Within PBEsol, Al2PBi in #122 (+3% uniaxial strain along [001]) is found to have a computed band gap E_g of 0.94 eV.
Na2AcYS4 in #10 was studied in PBEsol, where its ε(0) equals 15.0.
ZnIn4P4S in #160 was studied in PBEsol, where its harmonic mean of the directional hole effective masses equals 0.159 m₀, its Voigt–Reuss–Hill shear modulus equals 31.31 GPa, its Hill-averaged Young's modulus equals 81.22 GPa, its second-order elastic constant C11 equals 115.4 GPa and its second-order elastic constant C12 equals 46.00 GPa.
Within PBEsol, cristobalite-type BAsO4 (+2.4% biaxial strain in the (110) plane) is found to have a computed band gap E_g of 4.31 eV.
Within PBEsol, TiRuCN in #25 is found to have a density of states within about 0.2 eV of the Fermi energy of 0.526 states/eV per atom, an average v_F of 2.364 10⁵ m/s, a direction-averaged Drude plasma frequency of 3.238 eV and a product of resistivity and electron mean free path, averaged over directions of 14.89 10⁻¹⁶ Ω m².
EuOH in #166 was studied in HSE06, where its total magnetic moment per atom equals 2.00 μ_B/atom.
NaMoAl2F6 in #225 (on the lattice of NaMoTl2F6) was studied in HISS, where its computed band gap E_g equals 3.20 eV.
TiAgF6 in #2 (+0.5% biaxial strain in the (001) plane) was studied in LDA, where its total magnetic moment per atom equals 0.12 μ_B/atom.
Ni6Ga4AlTl in I4/mmm was studied in HSE06, where its volume equals 12.7 A^3/atom.
Sc2NO in #166 was studied in LDA, where its enthalpy of formation equals -2.98 eV per atom.
MAX-phase Zr2InN (-0.75% biaxial strain in the (0001) plane) was studied in r2SCAN+SOC, where its volume equals 17.3 A^3/atom.
Li4HCl2Br in #10 was studied in PET-OMAD-S+D3(BJ) (machine-learned potential), where its bulk modulus B_0 equals 35 GPa.
Within evGW@r2SCAN, K2RuO2Cl4 in #139 is found to have a computed band gap E_g of 5.09 eV.
Hf2TaNbGe2 in #71 was studied in HSE06, where its volume equals 18.2 A^3/atom.
Within PET-MAD-S 1.6 (machine-learned potential), CsRbK4Te2H2 in #139 (-3% uniaxial strain along [110]) is found to have a volume of 32.4 A^3/atom.
HfZr2Pt3Zn3 in #38 was studied in BLYP, where its density of states within about 0.4 eV of the Fermi energy equals 0.636 states/eV per atom.